[RPBE//rev-vdW-DF2] Si2H6 on Si-terminated NbSi2(10-12) (remark: the same calculation in rev-vdW-DF2 missed its lab check; some starts fell apart, so it may be short-lived): adsorbate binding energy (negative = attractive) = -0.14 eV, formation energy (reference species: SiH4(g), H2(g)) = -0.02 eV
[RPBE-D3//r2SCAN+rVV10] WCl5 adsorbed on 4H-SiC(0001), with one OH on each top Si atom, coverage 1.02 per nm², intact (remark: not checked against measurements; an idealized termination): electronic adsorption energy ΔE_ads, exothermic negative = -0.45 eV